{"formula": "wurtzite AlN", "sg": "P6₃mc, #186", "case": "osmium on the aluminum site, charge -2, spin 3/2, about C3v symmetry, nucleus: N with 3 Al at 1.82 Å and 1 Os at 2.10 Å, 2.1 Å from the atom with the most spin", "xc": "hybrid DFT (HSE06)", "¹⁴N Fermi contact hyperfine constant [MHz]": 0.07, "axial part b of the ¹⁴N hyperfine interaction (A∥ = a_iso + 2b) [MHz]": -0.88, "e²Qq/h (¹⁴N) [MHz]": 1.67, "EFG asymmetry parameter η": 0.00, "local spin population from Voronoi analysis [electrons]": 0.099, "site-projected net spin of p character (PAW sphere) [electrons]": 0.025}